First-principles data

[RPBE] cubic HfO2 (remark: doubtful: it includes the strain energy of another functional's geometry): energy relative to the Pca21 structure = 65.75 meV/atom